crystal & space group & case & method & formation energy from competing phases (BEEF-vdW) [meV/atom] \\
\hline
LiCuSbO$_{4}$ & P2/m, #10 & compare: mixture & BEEF-vdW against the same mixture & 65 \\
La2NiAuSn2 & P3m1 & compare: mixture & BEEF-vdW against the same mixture & 40 \\
LiY$_{2}$Si$_{2}$ & P4/mbm, #127 & compare: mixture & BEEF-vdW against the same mixture & 53 \\
LaNi$_{2}$Bi$_{2}$ & P4/nmm, #129 & compare: mixture & BEEF-vdW against the same mixture & 36 \\